DFT-r2SCAN run on Ti6PtIn in Pm-3, #200 finished: smallest titanium–titanium separation d_min = 2.45 Å, first-neighbor distance r(Ti–Pt) = 2.84 Å, first-neighbor distance r(Ti–In) = 2.89 Å
DFT-r2SCAN run on Zr2WCo3 in R-3m, #166 finished: first-neighbor distance r(W–Co) = 2.49 Å, first-neighbor distance r(Zr–Co) = 2.87 Å
DFT-r2SCAN run on Fe13Pt3 in Amm2, #38 finished: smallest iron–iron separation d_min = 2.43 Å, first-neighbor distance r(Fe–Pt) = 2.50 Å
DFT-r2SCAN run on BaSr2(BO3)2 in C2/m finished: first-neighbor distance r(B–O) = 1.37 Å, first-neighbor distance r(Sr–O) = 2.52 Å, first-neighbor distance r(Ba–O) = 2.65 Å
r2SCAN+rVV10 run on C14H18N4O2 in P-1, #2 finished: first-neighbor distance r(H–O) = 0.98 Å, first-neighbor distance r(C–H) = 1.08 Å, first-neighbor distance r(C–N) = 1.32 Å, smallest carbon–carbon separation d_min = 1.37 Å
DFT-r2SCAN run on Zr2Ni2In in Cmmm, #65 finished: smallest nickel–nickel separation d_min = 2.46 Å, first-neighbor distance r(Ni–In) = 2.64 Å, first-neighbor distance r(Zr–Ni) = 2.66 Å
DFT-r2SCAN run on Nb2VRu9 in P4/mmm, #123 finished: smallest ruthenium–ruthenium separation d_min = 2.65 Å, first-neighbor distance r(V–Ru) = 2.65 Å, first-neighbor distance r(Nb–Ru) = 2.72 Å
DFT-r2SCAN run on Y2ZnSnGe in Pmmn, #59 finished: first-neighbor distance r(Zn–Ge) = 2.45 Å, first-neighbor distance r(Zn–Sn) = 2.63 Å, first-neighbor distance r(Y–Ge) = 2.95 Å
DFT-r2SCAN run on Sr2BiVO6 in Cmc21 finished: first-neighbor distance r(V–O) = 1.71 Å, first-neighbor distance r(Bi–O) = 2.21 Å, first-neighbor distance r(Sr–O) = 2.47 Å
r2SCAN+U run on MnPdAsO6 in C2/c, #15 finished: first-neighbor distance r(As–O) = 1.80 Å, first-neighbor distance r(Mn–O) = 1.96 Å, first-neighbor distance r(Pd–O) = 1.97 Å
DFT-r2SCAN run on Sc5Co2PtIn2 in P4/mbm, #127 finished: first-neighbor distance r(Sc–Co) = 2.52 Å, first-neighbor distance r(Sc–Pt) = 2.82 Å, first-neighbor distance r(Co–In) = 2.98 Å
DFT-r2SCAN run on SnVSe2 in P-6m2 finished: first-neighbor distance r(V–Se) = 2.50 Å, first-neighbor distance r(Sn–Se) = 2.95 Å
DFT-r2SCAN run on Ca3Pt5Zn6 in Pmmn finished: first-neighbor distance r(Pt–Zn) = 2.56 Å, first-neighbor distance r(Ca–Pt) = 3.00 Å, first-neighbor distance r(Ca–Zn) = 3.01 Å
DFT-r2SCAN run on K4PtO4 in I4/m finished: first-neighbor distance r(Pt–O) = 1.94 Å, first-neighbor distance r(K–O) = 2.58 Å
r2SCAN+rVV10 run on Pt2RhSe6 in C2/m finished: first-neighbor distance r(Rh–Se) = 2.47 Å, first-neighbor distance r(Pt–Se) = 2.51 Å
DFT-r2SCAN run on Ca3Zr2SnN6 in C2/m, #12 finished: first-neighbor distance r(Zr–N) = 2.25 Å, first-neighbor distance r(Sn–N) = 2.29 Å, first-neighbor distance r(Ca–N) = 2.46 Å
r2SCAN+rVV10 run on BaAu2GeSe2S2 in C2, #5 finished: first-neighbor distance r(Ge–S) = 2.24 Å, first-neighbor distance r(Au–S) = 2.34 Å, first-neighbor distance r(Ge–Se) = 2.38 Å, first-neighbor distance r(Au–Se) = 2.44 Å, first-neighbor distance r(Ba–S) = 3.27 Å
r2SCAN+rVV10 run on Rb2TlInSe4 in I-4, #82 finished: first-neighbor distance r(In–Se) = 2.59 Å, first-neighbor distance r(Tl–Se) = 2.66 Å, first-neighbor distance r(Rb–Se) = 3.38 Å
DFT-r2SCAN run on ScNiIrGa in I-4m2, #119 finished: first-neighbor distance r(Ni–Ga) = 2.67 Å, first-neighbor distance r(Sc–Ir) = 2.67 Å, first-neighbor distance r(Sc–Ni) = 2.67 Å
DFT-r2SCAN run on TaNb2Ru in F-43m finished: smallest niobium–niobium separation d_min = 2.78 Å, first-neighbor distance r(Nb–Ru) = 2.78 Å, first-neighbor distance r(Ta–Nb) = 2.78 Å
DFT-r2SCAN run on InRhPuO6 in P-31c, #163 finished: first-neighbor distance r(Rh–O) = 2.02 Å, first-neighbor distance r(Pu–O) = 2.09 Å, first-neighbor distance r(In–O) = 2.18 Å
DFT-r2SCAN run on Ba5Bi5O13 in C2, #5 finished: first-neighbor distance r(Bi–O) = 2.04 Å, first-neighbor distance r(Ba–O) = 2.64 Å
DFT-r2SCAN run on Sc2Ga3Sn3 in Pmmm finished: first-neighbor distance r(Ga–Sn) = 3.00 Å, smallest gallium–gallium separation d_min = 3.02 Å, first-neighbor distance r(Sc–Ga) = 3.02 Å, smallest tin–tin separation d_min = 3.02 Å
DFT-r2SCAN run on FeCoSn2 in P2/m, #10 finished: first-neighbor distance r(Fe–Co) = 2.54 Å, first-neighbor distance r(Co–Sn) = 2.57 Å, smallest iron–iron separation d_min = 2.59 Å
DFT-r2SCAN run on Mg3Pt4Al in P4/mmm, #123 finished: first-neighbor distance r(Pt–Al) = 2.61 Å, first-neighbor distance r(Mg–Pt) = 2.73 Å
r2SCAN+U run on Cs3Cu2HgF9 in C2, #5 finished: first-neighbor distance r(Cu–F) = 1.87 Å, first-neighbor distance r(Hg–F) = 2.25 Å, first-neighbor distance r(Cs–F) = 2.96 Å
r2SCAN+rVV10 run on NpO2Cl in P21/m, #11 finished: first-neighbor distance r(Np–O) = 2.02 Å, first-neighbor distance r(Np–Cl) = 2.78 Å
r2SCAN+rVV10 run on C14H10Cl4Fe2N8 in P21/c, #14 finished: first-neighbor distance r(N–H) = 1.03 Å, first-neighbor distance r(C–H) = 1.08 Å, first-neighbor distance r(C–N) = 1.32 Å, first-neighbor distance r(H–Cl) = 1.98 Å, first-neighbor distance r(Fe–N) = 2.11 Å, first-neighbor distance r(Fe–Cl) = 2.39 Å
DFT-r2SCAN run on CaIr4B4 in P42/nmc finished: smallest boron–boron separation d_min = 1.90 Å, first-neighbor distance r(Ir–B) = 2.20 Å, first-neighbor distance r(Ca–Ir) = 2.94 Å
DFT-r2SCAN run on La2Ag2Sn3 in Cmcm, #63 finished: first-neighbor distance r(Ag–Sn) = 2.78 Å, first-neighbor distance r(La–Ag) = 3.34 Å, first-neighbor distance r(La–Sn) = 3.36 Å
DFT-r2SCAN run on Sc4RhCu2Zn in R-3m finished: first-neighbor distance r(Sc–Rh) = 2.75 Å, first-neighbor distance r(Sc–Cu) = 2.78 Å, first-neighbor distance r(Sc–Zn) = 2.84 Å
r2SCAN+U run on Sr6Cr2RuO12 in P-1, #2 finished: first-neighbor distance r(Cr–O) = 1.87 Å, first-neighbor distance r(Ru–O) = 1.92 Å, first-neighbor distance r(Sr–O) = 2.46 Å